Task: estimate the r2SCAN on HSE06 geometries result for substitutional Fe in cubic diamond (C) (charge -1, spin 1/2, about C3v symmetry, nucleus: C with 4 C at 1.49 to 1.55 Å, 2.64 Å from the atom with the most spin, mean of 3 alike).
Answer: local spin population from Voronoi analysis 0.019 electrons

Task: estimate the PBEsol on HSE06 geometries result for the F-La pair (F(O)–La(Hf)) in hafnium oxide HfO2 in Pca2_1, No. 29 (charge -1, spin 1/2, on the O site with 3 Hf at a mean 2.10 Å, about C1 symmetry, nucleus: F with 2 Hf at 2.15 to 2.17 Å and 1 La at 2.47 Å, part of the defect, 2.15 Å from the atom with the most spin) (remark: this charge is never the stable one; the electron may be partly the host's own).
Answer: local spin population from Voronoi analysis 0.007 electrons

Q: What does PBEsol on HSE06 geometries give for a Re atom occupying a Si lattice site in beta-Si3N4 (charge +1, spin 1, about Cs symmetry, nucleus: Si with 4 N at 1.71 to 1.74 Å, 3.01 Å from the atom with the most spin, mean of 2 alike)?
A: The local spin population from Voronoi analysis is 0.018 electrons.

Q: What does DD-PBE0 on HSE06 geometries give for the Mg-W pair (Mg(Hf)–W(Hf)) in hafnium zirconium oxide HfZrO4 in Pc, No. 7 (polar orthorhombic phase, Hf and Zr in alternate (001) planes, charge -1, spin 1/2, about C1 symmetry, nucleus: W with 7 O at 1.92 to 2.27 Å, part of the defect and with the most spin)?
A: The local spin population from Voronoi analysis is 0.744 electrons.